Compound  Case  Functional  Remark  Result
amorphous mixed oxide of indium, gallium and zinc in the atomic proportions 3:1:1  O atom (bonded to 3 In and 1 Ga; 3.16 Å from the defect) at an O vacancy (charge 0; the missing O was bonded to 3 In and 1 Ga; nearest metals In at 1.7 Å, Ga at 1.7 Å, In at 2.6 Å, In at 2.8 Å and In at 3.5 Å)  HSE06 on r2SCAN geometries  such values missed their lab check; a learned potential made the glass  ¹⁷O quadrupolar coupling constant C_Q -4.14 MHz
amorphous In-Zn oxide (In:Zn = 1:3)  O atom (bonded to 4 Zn; 3.98 Å from the defect) at an O vacancy (charge +2; the missing O was bonded to 1 In and 4 Zn; nearest metals Zn at 2.0 Å, Zn at 2.0 Å, In at 2.3 Å, Zn at 2.8 Å and Zn at 2.9 Å)  HSE06 on r2SCAN geometries  such values missed their lab check; a learned potential made the glass  ¹⁷O quadrupolar coupling constant C_Q -3.86 MHz
non-crystalline Ga-Zn oxide of metal composition Ga:Zn = 2:1  O atom (bonded to 1 Ga and 2 Zn at 1.82 to 1.96 Å), defect-free, melt-quenched sample 1  HSE06 on r2SCAN geometries  such values missed their lab check; a learned potential made the glass  ¹⁷O quadrupolar coupling constant C_Q -4.57 MHz
low-density amorphous InGaZnO₄ (5.24 g/cm³)  O atom (bonded to 2 In and 1 Ga; 2.02 Å from the defect) at an O vacancy (charge +2; the missing O was bonded to 1 In, 1 Ga and 1 Zn; nearest metals In at 2.2 Å, Zn at 2.2 Å, Ga at 2.8 Å, Zn at 3.1 Å and In at 3.5 Å)  DFT (r2SCAN)  such values missed their lab check; a learned potential made the glass; includes a lasting rearrangement of the glass  ¹⁷O quadrupolar coupling constant C_Q 5.92 MHz; electric-field-gradient (EFG) asymmetry η 0.35
non-crystalline In-Ga oxide of metal composition In:Ga = 1:1  O atom (bonded to 1 In and 2 Ga; 3.02 Å from the defect) at an O vacancy (charge 0; the missing O was bonded to 2 In and 1 Ga; nearest metals Ga at 1.7 Å, In at 1.9 Å, In at 2.0 Å, Ga at 3.7 Å and In at 3.7 Å)  LAK on r2SCAN geometries  such values missed their lab check; a learned potential made the glass; the structure isn't a minimum in HSE06  ¹⁷O quadrupolar coupling constant C_Q 5.46 MHz
amorphous Ga-Zn oxide (Ga:Zn = 1:1)  O atom (bonded to 2 Ga and 1 Zn at 1.84 to 2.00 Å), defect-free, quenched sample 1  r2SCAN with semicore states  such values missed their lab check; a learned potential made the glass  ¹⁷O quadrupolar coupling constant C_Q 5.75 MHz
amorphous In-Ga-Zn oxide (In:Ga:Zn = 5:1:6)  O atom (bonded to 1 Ga and 3 Zn at 1.86 to 2.14 Å), defect-free, quenched sample 3  HSE06 on r2SCAN geometries  such values missed their lab check; a learned potential made the glass  ¹⁷O quadrupolar coupling constant C_Q -3.63 MHz
amorphous-phase Ga₂O₃  O atom (bonded to 3 Ga at 1.87 to 1.89 Å), defect-free, melt-quenched sample 3  LAK on r2SCAN geometries  such values missed their lab check; a learned potential made the glass  ¹⁷O quadrupolar coupling constant C_Q 5.83 MHz
amorphous mixed oxide of indium, gallium and zinc in the atomic proportions 2:1:1  O atom (bonded to 1 In, 1 Ga and 1 Zn at 1.84 to 2.03 Å), defect-free, melt-quenched sample 3  r2SCAN with semicore states  such values missed their lab check; a learned potential made the glass  ¹⁷O quadrupolar coupling constant C_Q 3.74 MHz
amorphous mixed oxide of indium, gallium and zinc in the atomic proportions 1:3:6  O atom (bonded to 1 Ga and 2 Zn; 2.69 Å from the defect) at an O vacancy holding one H (charge -1; as H on metal; the missing O was bonded to 2 Ga and 2 Zn; nearest metals Ga at 1.3 Å, Zn at 1.8 Å, Zn at 2.0 Å, Zn at 3.1 Å and Ga at 3.6 Å)  HSE06 on r2SCAN geometries  such values missed their lab check; a learned potential made the glass; metals trap two of the electrons, and in HSE06 such forms are almost never as stable as charge +1; includes a lasting rearrangement of the glass  ¹⁷O quadrupolar coupling constant C_Q 5.77 MHz
amorphous In-Ga-Zn oxide (In:Ga:Zn = 1:1:2)  O atom (bonded to 2 In and 2 Zn at 1.93 to 2.17 Å), defect-free, quenched sample 6  HSE06 on r2SCAN geometries  such values missed their lab check; a learned potential made the glass  ¹⁷O quadrupolar coupling constant C_Q -1.18 MHz
amorphous-phase In₂O₃  O atom (bonded to 4 In; 3.93 Å from the defect) at an O vacancy holding two H (charge +2; as one H on metal and a hydroxyl; the missing O was bonded to 4 In; nearest metals In at 2.1 Å, In at 2.5 Å, In at 2.8 Å, In at 2.9 Å and In at 3.5 Å)  DFT (r2SCAN)  such values missed their lab check; a learned potential made the glass  ¹⁷O quadrupolar coupling constant C_Q -2.70 MHz; electric-field-gradient (EFG) asymmetry η 0.88
non-crystalline In-Zn oxide of metal composition In:Zn = 1:1  O atom (bonded to 4 In; 3.84 Å from the defect) at an O vacancy holding one H (charge +1; as H on metal; the missing O was bonded to 4 In; nearest metals In at 2.1 Å, In at 2.2 Å, In at 2.8 Å, Zn at 3.2 Å and In at 3.2 Å)  HSE06 on r2SCAN geometries  such values missed their lab check; a learned potential made the glass; includes a lasting rearrangement of the glass  ¹⁷O quadrupolar coupling constant C_Q 2.91 MHz
non-crystalline Ga-Zn oxide of metal composition Ga:Zn = 1:2  O atom (bonded to 2 Ga and 1 Zn; 2.89 Å from the defect) at an O vacancy (charge 0; the missing O was bonded to 2 Ga and 2 Zn; nearest metals Ga at 1.6 Å, Ga at 1.7 Å, Zn at 2.6 Å, Zn at 2.8 Å and Zn at 3.3 Å)  HSE06 on r2SCAN geometries  such values missed their lab check; a learned potential made the glass; includes a lasting rearrangement of the glass  ¹⁷O quadrupolar coupling constant C_Q 4.70 MHz
non-crystalline In-Zn oxide of metal composition In:Zn = 2:1  O atom (bonded to 1 In and 3 Zn; 2.58 Å from the defect) at an O vacancy holding one H (charge +1; as H on metal; the missing O was bonded to 3 In and 1 Zn; nearest metals Zn at 2.2 Å, In at 2.2 Å, In at 2.3 Å, In at 2.3 Å and Zn at 3.4 Å)  LAK on r2SCAN geometries  such values missed their lab check; a learned potential made the glass  ¹⁷O quadrupolar coupling constant C_Q 1.80 MHz
non-crystalline In-Ga oxide of metal composition In:Ga = 1:2  O atom (bonded to 2 In and 1 Ga; to 2 In and 2 Ga without the defect; 3.42 Å from the defect) at an O vacancy (charge +2; the missing O was bonded to 1 In and 2 Ga; nearest metals In at 1.9 Å, Ga at 2.0 Å, Ga at 2.1 Å, In at 3.3 Å and In at 3.4 Å)  DFT (r2SCAN)  such values missed their lab check; a learned potential made the glass; includes a lasting rearrangement of the glass  ¹⁷O quadrupolar coupling constant C_Q 3.64 MHz; electric-field-gradient (EFG) asymmetry η 0.25